DFT results

Crystal & Case & Method & Remark & Energy of the initial state relative to the neutral dangling bond alone, H2 in the gas and a hole at the valence edge of 4H-SiC [eV] & Energy of the transition state relative to the neutral dangling bond alone, H2 in the gas and a hole at the valence edge of 4H-SiC [eV] & Energy of the final state relative to the neutral dangling bond alone, H2 in the gas and a hole at the valence edge of 4H-SiC [eV] \\
\hline
a Si dangling bond (backed by three C) near the interface of SiO2 on 4H-SiC(11-20) & 0.8 Å into the 4H-SiC from interface 2, total charge +1, reaction: Si-H + H on an anion → bare Si + H2 & HSE06 hybrid DFT & one path at one site in one model; the H2 is bound to the site; this method missed its lab check & -2.30 & -1.28 & -1.42 \\